DFT results

Formula, Symmetry, Case, Method, Average DOS within approximately ±0.2 eV of the Fermi level [states/eV per atom]
MoWNb (010) surface, No. 42, d_slab = 6.8 Å, DFT (PBEsol), 1.040
Nb2TaCN2, I4mm, "(110) surface, 4.4 Å film", DFT (LDA), 0.519